Calculated properties

AM05 gives a (100) slab of CuAl11 (C2/m) (slab thickness = 21.7 Å) a near-Fermi-level density of states (DOS, window half-width ≈ 0.2 eV) of 0.383 states/eV per atom. GGA-PBEsol gives a (100) slab of copper bismuth oxide (I4/mmm) (slab thickness = 7.8 Å) a near-Fermi-level density of states (DOS, window half-width ≈ 0.2 eV) of 0.434 states/eV per atom. HISS gives a (111) film of YbPb3 (thickness ≈ 8 Å) a near-Fermi-level density of states (DOS, window half-width ≈ 0.2 eV) of 0.563 states/eV per atom. r²SCAN predicts that a (110) slab of SrCa2Zn3 (P4/mmm) (slab thickness = 10.4 Å) has a near-Fermi-level density of states (DOS, window half-width ≈ 0.2 eV) of 0.858 states/eV per atom. HSE predicts that a (0001) film of Fe2Co3 (roughly 8 Å in thickness, a {111} face of the cubic parent, outermost cobalt substituted with palladium) has a near-Fermi-level density of states (DOS, window half-width ≈ 0.2 eV) of 0.306 states/eV per atom, a spin polarisation of the electronic states near the Fermi level of -17.50 % and a maximum local spin moment of 3.412 μB. MGGAC gives LaNi2SbN (Cmcm) a near-Fermi-level density of states (DOS, window half-width ≈ 0.2 eV) of 0.626 states/eV per atom. HSE gives a (110) slab of fluorite-type PtSn2 (Fm-3m) (slab thickness = 6.8 Å) a near-Fermi-level density of states (DOS, window half-width ≈ 0.2 eV) of 0.536 states/eV per atom. LDA predicts that ZrMoN (P4/nmm) has a near-Fermi-level density of states (DOS, window half-width ≈ 0.2 eV) of 0.442 states/eV per atom.